Simulation summary

formula, space group, case, theory, E_vac − E_F [eV]
ScVPt2Sn2, Pmn21, "(001) surface, ending in half a plane of Pt over Pt", DFT-r2SCAN, 4.3
CuNi3Co2, No. 123, "(001) slab, top layer Cu, then Ni", DFT-r2SCAN, 4.7
stannite-type SnCdCu2Se4, -, "(110) slab, top layer Cu2Se2, then CdSnSe2", DFT-r2SCAN, 5.5
Al6Co, No. 63, "(001) slab, top layer a half-occupied layer of Al, then Al", DFT-r2SCAN, 4.5
Hf6Co16Si7, Fm-3m, "(100) surface, ending in Hf4Si3 over 4 Co", DFT-r2SCAN, 3.6
AuCu4Y, No. 216, "(111) slab, top layer Au, then Cu", DFT-r2SCAN, 4.5
AlZn3Au4La2, No. 115, "(100) slab, top layer LaAu2ZnAl, then LaAu2Zn2", DFT-r2SCAN, 4.0
Ga4Fe3, No. 12, "(001) slab, top layer 2 Ga, then Fe", DFT-r2SCAN, 4.5
TaTi7C8, No. 225, "(111) slab, top layer a half-occupied layer of Ti, then 4 C", DFT-r2SCAN, 2.7
WCo3, P-6m2, "(10-11) surface, ending in Co over W", DFT-r2SCAN, 4.6
NiGe, No. 194, "(0001) slab, top layer a half-occupied layer of Ge, then Ni", DFT-r2SCAN, 4.6
Ni2CoSc8, No. 12, "(010) slab, top layer Ni2CoSc8, then Ni2CoSc8", DFT-r2SCAN, 3.5